## MgO2Zn(11-20) surface [P3m1], 9.8 Å film
DFT-HSE06 results
electron affinity χ: 3.1 eV

## AlAs2Ga(100) surface [Pmn21], 10.1 Å film
DFT-r2SCAN results
electron affinity χ: 4.3 eV

## Hf2MgO5(001) surface [Cmcm], 10.4 Å film
HSE06@PBE results
electron affinity χ: 1.5 eV

## As2Be2Mg(11-20) surface [P-3m1], 7.5 Å film
DFT-r2SCAN results
electron affinity χ: 3.5 eV

## AlGaS3(001) surface [C2/m], 6.8 Å film
DFT-r2SCAN results
electron affinity χ: 4.5 eV

## Ga2SSe, free-standing 2D crystal
DFT-PBEsol results
remark: doubtful
electron affinity χ: 4.0 eV

## HfSSe, free-standing 2D crystal
SCAN results
electron affinity χ: 5.2 eV

## PtSSe [P21/m], free-standing 2D crystal, 2 layers
PBE+D3(BJ) results
electron affinity χ: 4.7 eV

## S7SeSn3Ti, neutral point defect Se_S (site 3 of 5) in a sheet, 36-atom cell
DFT-PBE results
electron affinity χ: 5.9 eV

## Mg4I3Br5, S substituting for I (site 2 of 3) in a sheet, 16.7% S
r²SCAN+rVV10 results
electron affinity χ: 5.7 eV

## BiSb3Se6 [Cm], sheet, 1 layer
rev-vdW-DF2 results
electron affinity χ: 5.1 eV

## B1 MgS(110) surface, 9.2 Å film
PBE+D3(BJ) results
electron affinity χ: 3.8 eV

## zincblende CSn(110) surface [F-43m], 7.1 Å film, hydrogen-capped
WC results
electron affinity χ: 2.4 eV

## CdHgSTe(11-20) surface [R3m], 4.4 Å film
DFT (LDA) results
electron affinity χ: 3.8 eV

## alpha-Bi2Se3, free-standing 2D crystal, 2 layers
PBE+D3(BJ) results
electron affinity χ: 5.1 eV

## GeSi2 [P3m1], (11-20) surface, 5.9 Å film, hydrogen-capped
DFT-PBE results
electron affinity χ: 3.0 eV